Simulation summary

a mean-field microkinetic model on rev-vdW-DF2 (worse than guessing on published processes) predicts that ruthenium thermal ALD on the Ru(10-11) surface by alternating Ru(Me-amd)2(CO)2 and Si2H6 pulses (doses: 10 Pa for 2 s then 100 Pa for 10 s, with 5 s purges, Me-amd: N,N'-dimethylacetamidinate) (remark: this model missed its lab check; the precursor already loosens a ligand as it lands; the model has no sink for the precursor's carbon, so any that stays limits growth; no growth of Ru, with solid Ru2Si3 favoured; that may be false, as this functional puts deposition too far uphill) has a net areal density of Ru atoms added per cycle at 200 °C of 0.00 atoms/nm², a net areal density of Ru atoms added per cycle at 300 °C of 0.00 atoms/nm² and a net areal density of Ru atoms added per cycle at 400 °C of 0.00 atoms/nm².